Formula & System & Theory & Remark & Vibrational frequency in the harmonic approximation [1/cm] \\
\hline
amorphous SiO2 with 4.1 OH per nm² & band of the rock of CH3 bonded to C (mixed with the rock of CH2 bonded to C and O; the highest in wavenumber of 3 such; one mode per cell) at the reacting site after the step O-H* + SiMe3(OEt) → O-SiMe2(OEt)* + CH4, 1.5 nm² cell & r2SCAN+rVV10 & such values missed their lab check in r2SCAN+rVV10; one small patch, and a learned potential made the glass; the product may have lower forms & 1169 \\